The reaction Ta-O-H* + SiH3(NiPr2) → Ta-O-SiH3* + HNiPr2 (next cycle's ligand exchange; following O-H* + TaCl5 → O-TaCl4* + HCl and then O-TaCl4* + H2O → O-TaCl3(OH)* + HCl and then O-TaCl3(OH)* + H2O → O-TaCl2(OH)2* + HCl and then O-TaCl2(OH)2* + H2O → O-TaCl(OH)3* + HCl and then O-TaCl(OH)3* + H2O → O-Ta(OH)4* + HCl; the grafted Ta is bonded to one O and one OH of the surface) on low-cristobalite SiO₂(101) carrying 4.9 single (Q³) SiOH groups per 100 Å² (A_cell = 1.63 nm²) was studied in HSE06-D3(BJ)//r2SCAN+rVV10 (remark: the saddle covers only a later part of the step), where its theoretical gap of the thin slab with its surface states (at the transition state) equals 6.70 eV.

Within HSE06-D3(BJ)//r2SCAN+rVV10, the etch step (*N)2SiF2 + HF(g) + MeOH(g) → (*N)SiF3 + *NH + CH3OH(g) (HF breaking the Si-N back bond, with MeOH as the proton's relay; once the site has reacted with 1 HF; the site also has a dative bond to *NH2) on β-Si₃N₄(0001) (NH₂: 6.0 nm⁻², NH: 6.0 nm⁻²) (A_cell = 1.50 nm²) (remark: the product has a lower form) is found to have a theoretical gap of the thin slab with its surface states (after the step, with any gaseous product gone) of 4.42 eV, a highest occupied level of the slab (after the step, with any gaseous product gone, relative to vacuum) of -5.13 eV and a lowest unoccupied level of the slab (after the step, with any gaseous product gone, relative to vacuum) of -0.72 eV.